Computed values

According to r²SCAN, Ni2Ga [C2/m] has a 3d-projected electron count per Ni site in the occupied bands of 8.9, a DOS-weighted average of E − EF over occupied Ni 3d states of -1.95 eV, a 4s-projected electron count per Ga site in the occupied bands of 1.2, a DOS-weighted average of E − EF over occupied Ga 4s states of -7.60 eV, a 4p-projected electron count per Ga site in the occupied bands of 2.5 and a DOS-weighted average of E − EF over occupied Ga 4p states of -4.41 eV.
According to r2SCAN+U+rVV10, Cs4TlMn3Br12 [Im-3m] has a ΔE to next VB (same spin) of 0.46 eV.
At the r2SCAN+rVV10 level, C16H22Br6F2N2Sn [P-1] shows a dNN(N–H) of 1.03 angstrom, a dNN(H–C) of 1.08 angstrom, a dNN(C–F) of 1.35 angstrom, a NN C–C separation of 1.38 angstrom, a dNN(H–Br) of 2.47 angstrom and a dNN(Sn–Br) of 2.61 angstrom.
According to r²SCAN, Sr2NiAgSn4 [Amm2] has an EFG tensor eigenvalue Vzz for Ni of -2.31 ×10²¹ V/m², a Ni-site field-gradient asymmetry parameter of 0.89, a magnitude of CQ(Ni) of 9.06 MHz, a highest zero-field quadrupole resonance frequency of the Ni nuclei of 5.09 MHz, an EFG tensor eigenvalue Vzz for Ag of -2.64 ×10²¹ V/m² and an Ag-site field-gradient asymmetry parameter of 0.20.